Calculated properties

MgTiN2 [R-3m] was studied in G0W0@r²SCAN, before the exciton, where its theoretical G0W0 band gap without excitonic effects equals 1.37 eV.